Computed values

We ran HSE06 on Zn₃Al₂Se₆ (space group C2) and found that its calculated band gap is 2.9 eV.
When Ta₄ZnB (space group P4/mcc) is calculated with r²SCAN, quasi-harmonic to first order, the mean linear thermal expansion at 300 K by r2SCAN is 6.3 10⁻⁶/K, the mean linear thermal expansion from 300 to 1000 K by r2SCAN is 6.8 10⁻⁶/K, the mean Grüneisen parameter at 300 K by r2SCAN is 1.59 and the thermal pressure coefficient at 300 K by r2SCAN is 3.99 MPa/K.
We ran HSE06 on Ge₃Se₄ (space group P2₁2₁2₁) and found that its calculated band gap is 1.8 eV.
We ran r2SCAN on the (101) surface of Ti6Mn5Al (space group Immm) and found that its surface energy is 1.9 J/m2.